Computed values

FeSe in No. 186 / rev-vdW-DF2 / density of states within about 0.2 eV of the Fermi level: 0.795 states/eV per atom / mean Fermi velocity: 2.614 10⁵ m/s / spin polarisation near the Fermi level: -24.50 % / largest spin moment on one atom: 1.308 μB / energy relative to the P63/mmc structure: 181.5 meV/atom
La3Si2 in No. 127, (001) in-plane biaxial strain of -0.8% / SCAN / density of states within about 0.2 eV of the Fermi level: 0.987 states/eV per atom
AuCoGeSi in No. 31 / rev-vdW-DF2 / density of states within about 0.2 eV of the Fermi level: 0.379 states/eV per atom
rock-salt EuO, uniaxial [111] strain of -0.5% / LAK (remark: doubtful) / density of states within about 0.2 eV of the Fermi level: 0.421 states/eV per atom / spin polarisation near the Fermi level: 89.66 %
Co2Mn2N in No. 123, (110) in-plane biaxial strain of -1% / WC / density of states within about 0.2 eV of the Fermi level: 1.362 states/eV per atom / spin polarisation near the Fermi level: 18.63 % / largest spin moment on one atom: 1.649 μB
Ge4Si3C3 in No. 160, under an applied pressure of 3 GPa / DFT (PBEsol) / density of states within about 0.2 eV of the Fermi level: 0.275 states/eV per atom
MnRuP2 in P21/m, -4.5% biaxial strain in the (100) plane / DFT (PBEsol) / density of states within about 0.2 eV of the Fermi level: 0.356 states/eV per atom / energy relative to the unstrained cell: 69.72 meV/atom / mean in-plane stress, positive in tension: -21.42 GPa
CoMo2 in No. 225, under an applied pressure of 4.5 GPa / DFT (PBEsol) / density of states within about 0.2 eV of the Fermi level: 1.231 states/eV per atom
Ni6FeMn in No. 225 / DFT (PBEsol) / density of states within about 0.2 eV of the Fermi level: 0.788 states/eV per atom / spin polarisation near the Fermi level: -33.58 % / largest spin moment on one atom: 3.165 μB
GeSn3C4 in No. 25 / DFT-LDA / density of states within about 0.2 eV of the Fermi level: 0.272 states/eV per atom
CoAl in P63/mmc / DFT (PBE) / density of states within about 0.2 eV of the Fermi level: 0.828 states/eV per atom / spin polarisation near the Fermi level: -32.85 % / largest spin moment on one atom: 0.666 μB
Ni3Pd4Co3 in No. 8 / DFT (PBEsol) / density of states within about 0.2 eV of the Fermi level: 1.183 states/eV per atom / spin polarisation near the Fermi level: -75.29 % / largest spin moment on one atom: 1.936 μB
HAsTe3 in No. 148 / WC / density of states within about 0.2 eV of the Fermi level: 0.468 states/eV per atom
fluorite-type CoSi2 / DFT-LDA / density of states within about 0.2 eV of the Fermi level: 0.332 states/eV per atom / mean Fermi velocity: 7.686 10⁵ m/s
CoNiGeSi in P21, -1% biaxial strain in the (001) plane / DFT (PBE) / density of states within about 0.2 eV of the Fermi level: 0.434 states/eV per atom
Li4InH4 in I4/m / DFT (PBEsol) / density of states within about 0.2 eV of the Fermi level: 0.103 states/eV per atom
Sn2CuAg5 in No. 6, uniaxial [001] strain of -3.6% / DFT (r2SCAN) / density of states within about 0.2 eV of the Fermi level: 0.257 states/eV per atom / energy relative to the unstrained cell: 6.790 meV/atom / uniaxial stress, positive in tension: -3.621 GPa
SnZnAc2 in No. 225, (001) in-plane biaxial strain of -0.5% / DFT (r2SCAN) / density of states within about 0.2 eV of the Fermi level: 0.776 states/eV per atom / mean Fermi velocity: 4.033 10⁵ m/s / energy relative to the unstrained cell: 0.237 meV/atom / mean in-plane stress, positive in tension: -0.244 GPa
HfNb4N5 in I4/m, +3% shear strain between [001] and [100] / DFT (PBE) / density of states within about 0.2 eV of the Fermi level: 0.320 states/eV per atom / energy relative to the unstrained cell: 2.935 meV/atom / shear stress: 2.836 GPa
Ge2Si in No. 139 / DFT (r2SCAN) (remark: doubtful) / density of states within about 0.2 eV of the Fermi level: 0.390 states/eV per atom
AlGaTi2 in No. 123, uniaxial [110] strain of +1.5% / DFT (r2SCAN) / density of states within about 0.2 eV of the Fermi level: 0.725 states/eV per atom / mean Fermi velocity: 4.000 10⁵ m/s
Ti2ZrN3 in No. 71 / DFT (PBEsol) / density of states within about 0.2 eV of the Fermi level: 0.410 states/eV per atom
LaGe3 in No. 221 / AM05 / density of states within about 0.2 eV of the Fermi level: 0.589 states/eV per atom
ZnCd3 in No. 221 / PBE+SOC / density of states within about 0.2 eV of the Fermi level: 0.341 states/eV per atom